compound; symmetry; case; functional; remark; result
hexagonal lanthanum(III) oxide; -; point defect Ir_La; DD-RSH-CAM; -; "zero-phonon line (ZPL) for hole capture at q = -1 3.40 eV; lattice relaxation energy for hole capture by the -1 charge state 1.16 eV; mean phonon energy ħω for hole capture at q = -1 66 meV; lower limit of the Huang-Rhys parameter for hole capture at q = -1 17.8; classical energy barrier for hole capture by multiphonon emission at charge -1 1.07 eV; emission maximum assuming radiative hole capture by a center of charge -1 2.24 eV"
TiN (titanium(III) nitride); Fm-3m, No. 225; decohesion at a (100) layer of molybdenum atoms substituting for titanium, 1 Mo per 4 primitive 2D cells (2.79 nm⁻²), neutral cell, cleavage plane between layers 2.12 Å apart, both faces expose Ti and N; DFT-r2SCAN; not checked against measurements; "segregation energy per Mo atom from the bulk to the relaxed fracture surface (negative for an embrittler) -0.05 eV; relative change in relaxed work of separation with respect to the pure crystal -0.8 %; relaxed cleavage energy (sum over both faces) 2.93 J/m2"
monoclinic hafnium dioxide; -; Ca_Hf-Cu_i associate, charge 0, spin 1/2, about C1 symmetry, nucleus: Cu with 4 O at 1.90 to 1.94 Å, 1 Ca at 2.52 Å and 1 Hf at 2.58 Å, part of the defect and with the most spin; PBEsol on HSE06 geometries; not checked against measurements; nuclear quadrupole coupling constant e²qQ/h of ⁶³Cu 8.10 MHz
amorphous indium gallium zinc oxide with an atomic ratio of In:Ga:Zn = 1:4:1; -; "O atom (bonded to 2 In, 1 Ga and 1 Zn; 3.89 Å from the defect) at an O vacancy holding one H (charge -1; as H on metal; the missing O was bonded to 3 Ga and 1 Zn; nearest metals Ga at 1.5 Å, Ga at 1.8 Å, Zn at 2.2 Å, Ga at 2.4 Å and Zn at 3.4 Å)"; LAK on r2SCAN geometries; "such values missed their lab check; a learned potential made the glass; it may ionize in a larger cell; metals trap two of the electrons, and in HSE06 such forms are almost never as stable as charge +1"; C_Q (e²qQ/h) of ¹⁷O 3.29 MHz
the aqueous cleavage of the Hf-O bond of Hf(OH)3-OTi(OH)3 (a cluster model of doped or mixed HfO2) by H3PO4; -; 3 further explicit waters, etchant at 1 mol/L, a path on which the metal first binds the new group; ωB97M-V/C-PCM//B3LYP-D4; "this method missed its lab check; includes the metal's uptake of water; the metal may hold too few waters; forms with a further bridge, which can be much lower, were left out"; "activation free energy from the separated reactants to the first transition state (Hf–O bond formation) at 25 °C -74.1 kJ mol⁻¹; relative Gibbs energy of TS2 (hydrogen transfer, 25 °C, separated reactants as zero) -80.8 kJ mol⁻¹; Gibbs free energy of the second intermediate (bond intact, new non-water ligand on the metal) relative to the separated reactants at 25 °C -113.2 kJ mol⁻¹; free energy of the third transition state (Hf-O bond breaking) with respect to the isolated reactants at 25 °C -51.3 kJ mol⁻¹"
gas-phase dissociation SnCl2(PMe3) → SnCl(PMe3) + Cl; -; -; CCSD(T)//ωB97X-D3(BJ); not checked against measurements; dissociation energy at 0 K 3.99 eV
O-doped 3C-SiC (F-43m, 7.6×10²⁰ cm⁻³, 1.56% of Si sites substituted); -; non-SOC calculation, ordered array of charge-neutral dopants, local symmetry C_2v, undoped lattice constants from r2SCAN; TASK on r2SCAN geometries; "not checked against measurements; one dopant per cell can't show mixed charge states"; free carriers per dopant in the host bands 0.00
bare Ta(110); -; "surface Ta atom (bonded to H and 10 Ta; level with the adsorbate-free surface's top heavy atom; one of 2 alike) beside the adsorbed product of the step N2H4 → NHNH2* + H* (N2H4 dissociates at a bond to H), coverage 0.81 per nm²"; PBEsol ΔSCF on r2SCAN+rVV10 geometries; the product may have lower forms; "Ta 4f7/2 core-level binding energy relative to E_F (calibrated against one experimental peak) 21.98 eV; Ta 4f7/2 relative binding energy (substrate line set to zero) 0.42 eV"
amorphous SiOₓ with x = 1.75 (modelled as Si40O70); -; reaction Si-O + HBr → Si-Br + H-O of one molecule with one Si-O bond, at one 1.64 Å bond picked for a low product, with the attacked Si bonded to 4 O, and the leaving O to 2 Si at an angle of 128° to the bond, in the product; r2SCAN+rVV10; the glass is a bond-switching model; "internuclear distance r between the attacked silicon and the leaving oxygen 3.12 angstrom; r(Si_attacked–Br_molecule) 2.18 angstrom; Br(molecule)–H(transferred) distance 5.67 angstrom; distance d(O–H) between the leaving and transferred atoms 0.97 angstrom"
amorphous In-Ga-Zn oxide (In:Ga:Zn = 2:1:2); -; "In atom (bonded to 6 O; 3.85 Å from the defect) at interstitial H (charge +1; as a hydroxyl; nearest metals Zn at 2.5 Å, In at 2.6 Å, In at 2.7 Å, Zn at 2.9 Å and In at 3.1 Å)"; LAK on r2SCAN geometries; "such values missed their lab check, which had only other elements; a learned potential made the glass"; C_Q(¹¹⁵In) -196 MHz
amorphous In-Zn oxide (In:Zn = 1:2); -; "O atom (bonded to 4 Zn; 3.06 Å from the defect) at an O vacancy holding one H (charge +1; as H on metal; the missing O was bonded to 1 In and 3 Zn; nearest metals Zn at 1.9 Å, Zn at 1.9 Å, In at 2.4 Å, Zn at 2.8 Å and In at 3.0 Å)"; DFT-r2SCAN; "not checked against measurements; a learned potential made the glass; includes a lasting rearrangement of the glass; without the cell's charged background, about 0.2 eV higher per unit of positive charge; with the core hole its sign may differ"; "initial-state chemical shift of the O 1s binding energy from its mean in the defect-free film 0.20 eV; initial-state O 1s core-level binding energy shift relative to the same atom in the defect-free structure -0.10 eV"
reaction IrCp(CO)2(g) + 1/2 H2(g) → Ir(s) + CpH(g) + 2 CO(g); -; -; CCSD(T) with measured sublimation enthalpies; -; enthalpy change of the reaction at 298 K 0.96 eV
Zr diffusion along the Σ5(210)[001] STGB in fcc Cu; -; -; DFT-PBEsol; the same calculation in r2SCAN missed its lab check; "energy penalty for substitutional occupancy by Zr relative to its most stable state there 0.42 eV; substitutional zirconium–copper vacancy pair energy relative to the most stable zirconium state there 0.00 eV; relative energy of the Zr interstitial or interstitialcy, referenced to the most stable Zr state there 0.52 eV"
dissociation of adsorbed CH3N(CH3)CH2CH2 into CH3N(CH3)CHCH2* and H* on Al-terminated Ni2Al3(10-11); -; -; harmonic transition-state theory on RPBE//rev-vdW-DF2; the barrier may be too low, as DFT didn't follow the whole path; "log10(k_f/s⁻¹) at 200 °C 4.4; log10(k_f/s⁻¹) at 300 °C 6.2; log10(k_f/s⁻¹) at 400 °C 7.5; log10 of the reverse rate constant in s⁻¹ at 300 °C, per site at unit coverages 5.1"
rock salt zirconium(III) nitride; Fm-3m, No. 225; In_Zr-Va_Zr associate, in the energetically most favorable arrangement on its migration route; RPBE; "a rival form or path lies close; not checked against measurements"; "algebraically smallest eigenvalue of P_ij, the elastic dipole tensor (positive if the crystal expands) -2.4 eV; median of the three elastic dipole tensor eigenvalues (positive when the crystal tends to expand) -0.7 eV; elastic dipole tensor, max. principal value (> 0 for expansion) -0.7 eV"
a-Al2O3/a-In3GaZn2O8 stack; -; "O atom (bonded to 3 Al at 1.73 to 2.04 Å; 5.0 Å from the defect's centre; 4.3 Å into the amorphous Al2O3 from the interface) at an O vacancy (charge 0; 0.4 Å into the amorphous Al2O3 from the interface) in a stack"; r2SCAN ΔSCF on HSE06 geometries; "atoms' shifts narrowly missed their lab check; one small model of the interface"; ΔE_B(O 1s) relative to the same atom in the defect-free system 0.10 eV
diamond-cubic germanium; -; C_Ge-Va_Ge associate, at the measured lattice, charge -1, spin 1/2, about Cs symmetry, nucleus: Ge with 4 Ge at 2.44 to 2.46 Å, 5.8 Å from the atom with the most spin, mean of 2 alike; DFT-HSE06; sensitive to the k-mesh; "Voronoi spin population of the atom 0.016 electrons; N_s↑ − N_s↓ in the atom's PAW sphere 0.001 electrons; spin-up minus spin-down p occupation in the atom's PAW sphere 0.009 electrons"
amorphous Ga-Zn oxide (Ga:Zn = 1:5); -; "Zn atom (bonded to 4 O; 3.41 Å from the defect) at an O vacancy (charge +2; the missing O was bonded to 1 Ga and 3 Zn; nearest metals Zn at 2.3 Å, Zn at 2.4 Å, Zn at 2.5 Å, Ga at 3.1 Å and Zn at 3.4 Å)"; LAK on r2SCAN geometries; "such values missed their lab check; a learned potential made the glass; includes a lasting rearrangement of the glass"; ⁶⁷Zn quadrupole coupling constant (C_Q) 19.2 MHz
clean Co(0001) surface; -; "Cl atom (bonded to 3 Co of the surface; one of 3 alike) of reacted PCl3 (split into P (on Co) and 3 × Cl (on Co)), areal coverage of 1.19 per square nanometer"; r2SCAN+rVV10; other products may be lower; "shortest Cl–Co bond length to the surface 2.32 angstrom; longest Cl–Co(surf) bond length 2.34 angstrom; Δz above the uppermost heavy atom of the adsorbate-free surface 1.9 angstrom"
heavily doped GaP (F-43m) with 1.56% substitution of Ga by Si ([Si] = 3.9×10²⁰ cm⁻³); -; host at its undoped r2SCAN lattice constants, with an ordered array of neutral impurities; DFT-r2SCAN; the same calculation in HSE06 missed its lab check; change in optical m* on switching on spin-orbit coupling for the pristine host in the rigid-band approximation (RBA) at the same n-type carrier density 0.0 %
reaction Ni(Cp)* → Ni* + (Cp)* on Ni/Si-terminated NiSi(010) (axes b < a < c); -; -; rev-vdW-DF2; this method puts whole depositions too far uphill; ΔE of reaction with adsorbates at infinite separation -0.24 eV
wurtzite gallium mononitride; P6_3mc, No. 186; Cd_Ga-Va_N associate, charge +1, spin 1/2, about Cs symmetry, nucleus: Ga with 4 N at 1.93 to 1.99 Å, 5.16 Å from the atom with the most spin; DD-PBE0 on HSE06 geometries; this charge is never the stable one; "⁶⁹Ga quadrupolar coupling constant C_Q 14.1 MHz; Voronoi spin population of the atom 0.004 electrons"
nitrogen-doped diamond (Fd-3m, 3.12% of C sites substituted, 5.5×10²¹ cm⁻³); -; ordered doping, neutral 3m-symmetry centers, lattice parameters constrained to undoped r2SCAN values, excluding spin-orbit coupling; HSE06 on r2SCAN geometries; not checked against measurements; "change in energy on doping of the lowest minority-spin level arising from the splitting of the conduction band edge -0.543 eV; spectral weight carried by the lowest level split from the bottom of the conduction band, for minority spin 62 %; doping-induced energy shift of the second-lowest CBM sublevel, minority spin 0.431 eV; minority-spin spectral weight of the second-lowest level of the split conduction band edge 28 %"
α-quartz silicon(IV) oxide; -; point defect Ir_Si, charge -1, spin 1, about C2 symmetry, nucleus: O with 1 Si at 1.60 Å and 1 Ir at 1.94 Å, 1.94 Å from the atom with the most spin, mean of 2 alike; DFT-HSE06; -; "¹⁷O A-tensor eigenvalue of smallest magnitude -0.50 MHz; ¹⁷O HFC principal value A_ii (second largest in magnitude) 10.2 MHz; ¹⁷O A-tensor eigenvalue of largest magnitude -18.1 MHz; core correction A_1c to the ¹⁷O Fermi-contact hyperfine coupling 9.51 MHz"
heavily doped AlAs (F-43m) with 1.56% substitution of Al by Mg ([Mg] = 3.4×10²⁰ cm⁻³); -; neutral dopants arranged periodically, fixed undoped r2SCAN cell, without spin-orbit interaction; DFT-r2SCAN; not checked against measurements; "doped-to-undoped band velocity ratio at the Fermi surface, corrected for supercell band folding 0.91; Bloch spectral weight of the unfolded band at the Fermi level E_F 84 %; Mg band character at E_F 0.8 %; projected weight of the undoped band on the atom to be replaced, at the Fermi surface 0.3 %"
α-tellurium dioxide; P41212, no. 92; Er at the Te position, with the pure elements as reservoirs; r2SCAN with HSE06 band edges; "not converged with the cell's size; the guest's 4f shell is frozen; not checked against measurements"; "ΔH_f (E_F = E_VBM + E_g/2) -6.85 eV; defect charge state q (E_F at midgap) -1 e"
a-GaZnO (Ga:Zn = 1:2); -; 84 O atoms, quenched sample no. 5, free of defects; DFT-r2SCAN; "not checked against measurements; a learned potential made the glass"; "one-sigma scatter of initial-state 1s BE shifts among O atoms 0.37 eV; initial-state min(E_B) − ⟨E_B⟩ for O 1s -1.02 eV; highest O 1s binding energy shift from the atoms' average in the initial-state approximation 0.82 eV"
amorphous indium gallium zinc oxide with an atomic ratio of In:Ga:Zn = 3:1:1; -; "O atom (bonded to 3 In and 1 Ga; 3.55 Å from the defect) at interstitial H (charge +1; as a hydroxyl; nearest metals Zn at 2.3 Å, In at 2.6 Å, In at 2.6 Å, In at 2.6 Å and In at 3.0 Å)"; DFT-r2SCAN; "not checked against measurements; a learned potential made the glass; the structure isn't a minimum in HSE06; includes a lasting rearrangement of the glass; without the cell's charged background, about 0.2 eV higher per unit of positive charge; with the core hole its sign may differ"; "initial-state chemical shift of the O 1s binding energy from its mean in the defect-free film 0.72 eV; initial-state O 1s core-level binding energy shift relative to the same atom in the defect-free structure 0.22 eV"
the gas-phase protolysis TaF5 + CH3CH2OH → Ta(CH3CH2O)F4 + HF; -; -; transition-state theory with Eckart tunneling on PW6B95-D3(BJ)//ωB97X-D3(BJ); "the same calculation in ωB97M-V missed its lab check on rates; overstated, as the saddle lies below the reactants"; "log10 of the high-pressure-limit rate constant (cm³ molecule⁻¹ s⁻¹) at 100 °C -13.5; log10 of the high-pressure-limit rate constant (cm³ molecule⁻¹ s⁻¹) at 200 °C -13.7; log10 of the high-pressure-limit rate constant (cm³ molecule⁻¹ s⁻¹) at 300 °C -13.9; log10 of the high-pressure-limit rate constant (cm³ molecule⁻¹ s⁻¹) at 400 °C -13.9"
TiAl (titanium monoaluminide); P4/mmm, No. 123; random distribution of interstitial carbon, concentration of 5.9 per 100 host sites, no thermal vibrations, isotropic average; LDA + Kubo-Greenwood on PBEsol geometries; not checked against measurements; "residual electrical resistivity 43.6 μΩ cm; residual resistivity per unit defect concentration 7.4 μΩ cm per % of sites"
aqueous cleavage of the Ga-O bond of Ga(OH)2(H2O)-OIn(OH)2(H2O) (a cluster model of an oxide of In, Ga, Zn or Sn, such as IGZO or ITO) by HF with H3O⁺; -; 1 M pre-complexed etchant, +3 explicit H2O, new metal-ligand bond forms first; r2SCAN-D4/SMD//B3LYP-D4; "this method missed its lab check; the metal has fewer neighbors than in many solids, so may react far more easily than its film; the metal may hold too few waters; ωB97M-V's barriers on metals are below measured ones; forms with a further bridge, which can be much lower, were left out"; "activation free energy at 25 °C (largest rise from the reactants or any earlier minimum) 30.9 kJ mol⁻¹; log10 of the Eyring rate constant per bond (s⁻¹) at 25 °C and 1 M preassociated etchant 7.4"
HfO2 in the tetragonal P42/nmc structure with Y replacing 12.5% of the cations, charge-balanced by vacancies on 3.12% of the O sites; -; film constrained in plane to the (001) net of the polar phase, biaxially strained by -2%, own lowest-energy orientation, alloy modeled by one Hf28Y4O62 SQS; DFT-PBEsol; "the same calculation in r2SCAN+rVV10 missed its lab check; the tetragonal cell is distorted, and is tetragonal only on average"; "direction-averaged clamped-strain static permittivity 30.3; static ε_zz at fixed strain (z along both the film normal and the fourfold axis) 26.6; lowest principal clamped static permittivity ε^S 26.1; median principal value of the static relative permittivity tensor, constant strain 28.7; largest principal static dielectric constant at fixed strain 36.0"